Simulation summary

| compound | space group | case | theory | remark | result |
|---|---|---|---|---|---|
| IrSnS4 | P2/m | nanosheet, 1-layer-thick film | DFT-LDA | doubtful: it includes the strain energy of another functional's geometry | E_f -0.41 eV/atom |
| La2ScAlO6 | R-3 | - | HSE06 hybrid DFT | - | calculated band-gap energy 6.20 eV |
| ordered Sn0.4Ge0.6 | C2 | Mn_Sn (next to 2 Ge and 2 Sn), substitution level 1/12 | r2SCAN+rVV10 | doubtful: it includes the strain energy of another functional's geometry | substitution energy E_sub 1.24 eV |
| CuZn3Ga | Cmcm | (010) slab, d_slab = 11.5 Å | r2SCAN meta-GGA | - | mean nearest-neighbour distance 2.507 angstrom; film thickness measured between the outermost atomic centers 9.767 angstrom; shortest interatomic contact 2.441 angstrom |
| MnFe2Ni | P3m1 | Fe_Ni[0], cell size N_atoms = 36 | r2SCAN meta-GGA | doubtful: the cells may differ in a second way, such as a distortion that only some of them made, so their differences needn't come from the stated change | D(E) averaged from about 0.4 eV below to about 0.4 eV above E_F 0.829 states/eV per atom; DOS spin polarization near E_F -61.20 % |
| Pd8Zn3P2 | Cmmm | (110) slab, d_slab = 13.0 Å | r2SCAN meta-GGA | - | workfunction 4.59 eV |
| La3Cu2Sn2 | Immm | (100) slab, d_slab = 10.9 Å | r2SCAN meta-GGA | - | D(E) averaged from about 0.2 eV below to about 0.2 eV above E_F 0.797 states/eV per atom; DOS spin polarization near E_F 31.63 %; largest local magnetic moment (spin contribution) 0.348 μ_B |
| TaRhCu2 | I-4m2 | neutral Ta vacancy, 36-atom cell, from the pure elements | HSE06 hybrid DFT | doubtful: it includes the strain energy of another functional's geometry | ΔE_f 1.37 eV |
| ScBiFe2O6 | Amm2 | V_O[0] (next to 2 Fe and 1 Sc), 30-atom supercell, referenced to the pure elements | DFT (PBEsol) | not the ground state | ΔE_f 3.73 eV |
| ordered MoSi0.5Ge1.5 | Cm | (010) slab, d_slab = 6.5 Å | DFT-LDA | - | D(E) averaged from about 0.2 eV below to about 0.2 eV above E_F 0.733 states/eV per atom |
| MgScHfFe | P4mm | (110) slab, d_slab = 8.6 Å | r2SCAN meta-GGA | - | mean nearest-neighbour distance 2.665 angstrom; film thickness measured between the outermost atomic centers 6.926 angstrom; shortest interatomic contact 2.428 angstrom |
| Bi2Sb2SeTe5 | C2/m | V_Sb[0], 40-atom supercell, referenced to the pure elements | r2SCAN+D3(BJ) | doubtful: it includes the strain energy of another functional's geometry | ΔE_f 2.29 eV |
| AcScTeO6 | P312 | (11-20) slab, d_slab = 10.7 Å | DFT-LDA | doubtful: it includes the strain energy of another functional's geometry | surface energy σ 1.38 J/m2 |
| MgNi | P63/mmc | (10-10) slab, d_slab = 12.9 Å | r2SCAN+rVV10 | - | workfunction 4.01 eV |
| thortveitite-type calcium pyroarsenate | - | Sn_As, substitution level 1/6 | HSE06 hybrid DFT | - | cell length a 6.956 angstrom; unit-cell edge length b 9.558 angstrom; cell length c 5.023 angstrom; average of the 4 shortest interatomic distances from the doping site 1.956 angstrom; relative change in volume per atom 2.679 % |
| Ta2Ir2Au | P4/mbm | Ti_Ta, 12.5% Ti substitution | HSE06 hybrid DFT | - | D(E) averaged from about 0.4 eV below to about 0.4 eV above E_F 0.410 states/eV per atom |
| CoAl2S4 | I41/amd | As_S, substitution level 1/16 | r2SCAN meta-GGA | not the ground state; doubtful: the moment doesn't fit the electron count, so bands are partly filled on this k-mesh | total spin magnetic moment of the cell 11.23 μ_B; largest local magnetic moment (spin contribution) 2.433 μ_B |
| Mg2ScZn | P4mm | (110) slab, d_slab = 13.3 Å | DFT-LDA | doubtful: it includes the strain energy of another functional's geometry | surface energy σ 1.05 J/m2 |
| Co3Tl2O8 | C2/m | - | OFR2 | doubtful: it includes the strain energy of another functional's geometry | E_f -1.10 eV/atom |
| CaMg2Au2 | P4/mmm | V_Mg[0], cell size N_atoms = 30 | AM05 | - | D(E) averaged from about 0.4 eV below to about 0.4 eV above E_F 0.442 states/eV per atom |
| SrYZn2Ga2 | C2/m | - | HSE06 hybrid DFT | - | D(E) averaged from about 0.4 eV below to about 0.4 eV above E_F 0.310 states/eV per atom |
| RbLi2BiCl6 | R-3 | (11-20) slab, d_slab = 13.1 Å | HSE06 hybrid DFT | doubtful: the cells may differ in a second way, such as a distortion that only some of them made, so their differences needn't come from the stated change | E_vac − E_VBM 7.67 eV |
| La4Ag2As4SO | Cm | - | BEEF-vdW | - | hole effective mass (harmonic mean over directions) 0.482 mₑ |
| LaCoPdSb2 | P4/nmm | - | MACE-MPA-0 (machine-learned potential) | - | Hill shear modulus 28.80 GPa; isotropic Young's modulus in the Voigt–Reuss–Hill (VRH) scheme 78.05 GPa; elastic stiffness c11 130.4 GPa; elastic stiffness c12 61.92 GPa; elastic stiffness c13 74.56 GPa; elastic stiffness c33 127.0 GPa |
| L21 ScCu2Al | - | Cu_Al[0], 32-atom supercell, referenced to the pure elements | vdW-DF-cx | doubtful: it includes the strain energy of another functional's geometry | ΔE_f 1.32 eV |
| Ga2SiTe | I-42d | - | HSE06 hybrid DFT | - | K_0 57 GPa |
| ZrVSi2O7 | C2 | neutral Cu interstitial, 33-atom cell | HSE06 hybrid DFT | - | calculated max. energy gap near E_F 1.500 eV; calculated energy gap between occupied and unoccupied states 1.002 eV; total spin magnetic moment of the cell 8 μ_B; largest local magnetic moment (spin contribution) 2.632 μ_B |
| ordered CaMg0.5Zn1.5 | P63/mmc | V_Mg[0], 36-atom supercell, referenced to the pure elements | r2SCAN+D3(BJ)-ATM | - | ΔE_f 1.33 eV |
| TiSn3S3Se5 | Pm | nanosheet, 1-layer-thick film | HSE06+D3 | - | cleavage energy 0.22 J/m2 |
| Ta6RhPt5 | Immm | (001) slab, d_slab = 5.9 Å | HISS | - | D(E) averaged from about 0.2 eV below to about 0.2 eV above E_F 0.623 states/eV per atom |
| Rb3O4F | I4/mmm | - | HSEsol | - | D(E) averaged from about 0.2 eV below to about 0.2 eV above E_F 1.099 states/eV per atom |
| Sc2Cu2Sn | P4/mbm | (100) slab, d_slab = 7.1 Å | r2SCAN meta-GGA | - | surface energy σ 1.48 J/m2 |